compound & space group & case & lab value & functional & remark & result \\
\hline
Al4Pt5PdSr2 & Cmmm, no. 65 & - & - & r2SCAN & - & shear modulus (Hill average) 67.12 GPa; Young's modulus (Hill average) 172.5 GPa; Poisson's ratio (Hill average) 0.285; longitudinal speed of sound in a polycrystal 4.644 km/s; transverse speed of sound in a polycrystal 2.548 km/s; elastic Debye temperature 321.1 K \\
ordered K0.5Na0.5SrCl3 & R3, no. 146 & +0.75% uniaxial strain along [11-20] & - & PBEsol & - & electron effective mass 0.43 electron masses \\
Ga5NiEr & P4/mmm, no. 123 & - & - & SevenNet-0 (machine-learned potential) & - & lowest optical phonon at the zone centre (negative if imaginary) 51.61 cm⁻¹ \\
CaPdBN & P4/nmm & +1% biaxial strain in the (110) plane & - & SevenNet-l3i5 (machine-learned potential) & - & volume 14 Å³ per atom \\
NiCo4Ge2 & R-3m & +1.5% biaxial strain in the (0001) plane & - & BEEF-vdW & - & magnetic moment 0.3 μB per atom \\
Al2InScO6 & P-3m1, no. 164 & - & - & SevenNet-l3i5+D3(BJ) (machine-learned potential) & - & bulk modulus 195 GPa \\
Mg2SnSi2O8 & C2/m & - & - & GW (G₀W₀@r²SCAN) & - & calculated band gap 6.4 eV \\
Pd5YSe & P4/mmm, no. 123 & -1.5% uniaxial strain along [001] & - & PBEsol & - & density of states within about 0.2 eV of the Fermi level 0.444 states/eV per atom; energy relative to the unstrained cell 1.177 meV/atom; uniaxial stress, positive in tension -1.439 GPa \\
ordered Si1.5Ge0.5C & Cmc2_1, no. 36 & -0.5% uniaxial strain along [100] & - & GLLB-SC & - & electron effective mass 0.32 electron masses \\
Mg3FeLu4 & P4/mmm, no. 123 & - & - & r²SCAN+rVV10 & - & density of states within about 0.2 eV of the Fermi level 0.498 states/eV per atom \\
CdAg2GeTe3S & Cm, no. 8 & Cm order with 67% unlike pairs & - & HSE06 & - & density 5.679 g/cm³; mean distance to the nearest neighbour 2.507 Å \\
wurtzite AlN & P63mc & +3% shear strain between [1-100] and [11-20] & - & TM & doubtful: the result may have an error that comes from the set-up or the analysis & hole mass (harmonic mean over directions) 0.703 m_e \\
Pd9Fe2Mg & I4/mmm, no. 139 & I4/mmm order with 67% unlike pairs & - & EAM (force field) & - & transverse speed of sound in a polycrystal 2.131 km/s; elastic Debye temperature 292.6 K \\
HgTe & P3221 & -3.6% uniaxial strain along [0001], other dimensions held & unstrained HgTe (zincblende, F-43m): band gap 0.0 eV (298 K, zero-gap, direct) & HSE06 & - & calculated band gap 1.1 eV \\
Rh2NpGe2 & I4/mmm, no. 139 & - & - & PBEsol & - & density 11.43 g/cm³; mean distance to the nearest neighbour 2.573 Å; lattice constant a 4.048 Å; lattice constant c 10.43 Å; mean distance from the Rh site to its 4 nearest neighbours 2.435 Å \\
CaSc2O4 & Pnma & - & - & r2SCAN & - & hole mass (harmonic mean over directions) 1.703 m_e \\